Calculated properties

formula, system, theory, remark, result
dissociative electron attachment to gas-phase GeH(vinyl) yielding C2H3⁻ and neutral GeH, -, CCSD(T)//ωB97X-D3(BJ), not checked against measurements, thermochemical threshold energy at 0 K 2.49 eV
gaseous TiCpBr2, name: dibromo(cyclopentadienyl)titanium, ωB97M-V//ωB97X-D3(BJ), -, Ti 3d share of the orbital emptied by vertical ionization 85 %; Ti 4s share of the orbital emptied by vertical ionization 6 %; share of the orbital emptied by vertical ionization that lies outside the free atoms' occupied shells 5 %; root-mean-square radius of the orbital emptied by vertical ionization 1.2 Å
amorphous In-Ga-Zn-O (In:Ga:Zn = 1:1:2), "O atom (bonded to 2 In and 2 Zn; 3.91 Å from the defect) at interstitial H (charge +1; as a hydroxyl; nearest metals Zn at 2.2 Å, Zn at 2.4 Å, Zn at 2.5 Å, Ga at 2.5 Å and In at 2.7 Å)", DFT-r2SCAN, "such values missed their lab check; a learned potential made the glass; the sign means little, as η is near 1", quadrupole coupling C_Q of ¹⁷O 1.74 MHz; field-gradient asymmetry η 0.96
perovskite-type SrTiO3 in which barium replaces 1 of the strontium atoms in 4 formula units, "(001) film at +1% biaxial strain, space group Pmm2, pseudocubic axes a ≤ b, single domain at 0 K and fixed strain", DFT-PBEsol, "the same calculation in r2SCAN+rVV10 missed its lab check; for one orientation of the dopants; the cell is polar, so this may be a frozen ferroelectric's response; its symmetry isn't settled; omits the quantum motion that keeps real SrTiO3 non-polar", lowest principal static permittivity 51.7; middle principal static permittivity 104; highest principal static permittivity 235
clean TiN(100) surface, "reaction RuO4 → RuO3* + O* at a full inhibitor layer of 1,2,4-triazole (bound by triazole → C2H2N3* + ½ H2; 5.6 per nm²), surface cell area 1.78 nm², p = 10 Pa", transition-state theory on rev-vdW-DF2//r2SCAN+rVV10, "not checked against measurements; from a constrained structure, not a true saddle; the top may be a constrained point on the way into the layer; with estimated vibrations", "log10 of the net rate per site in s⁻¹, ignoring competing reactions (150 °C) -15.8; log10 of the net rate per site in s⁻¹, ignoring competing reactions (250 °C) -12.6; log10 of the net rate per site in s⁻¹, ignoring competing reactions (350 °C) -10.5"
ZB indium phosphide, "vacant P site (VP), charge +2, spin 1/2, about C3v symmetry, nucleus: P with 4 In at 2.55 to 2.56 Å, 6.27 Å from the atom with the most spin, mean of 6 alike", DFT-HSE06, this charge is never the stable one, net spin on the atom (in its Voronoi cell) 0.004 electrons; net s spin on the atom (in its PAW sphere) 0.001 electrons; net p spin on the atom (in its PAW sphere) 0.001 electrons
polar orthorhombic HfO2 with Sn substituting for 6.25% of the cations, "(111) thin film under 0% epitaxial strain, equal biaxial, one Hf30Sn2O64 SQS supercell, single-domain, Cartesian 1 along the longest lattice vector of the polar cell, 3 along +P with fluorite as the zero of polarization", DFT (LDA), not checked against measurements, elastic constant C44 96 GPa; elastic constant C55 97 GPa; elastic constant C66 141 GPa
gas-phase dissociation Mo(NtBu)(OH)⁺ → Mo(OH)⁺ + NtBu, -, ωB97M-V//ωB97X-D3(BJ), not checked against measurements, dissociation energy at 0 K 5.15 eV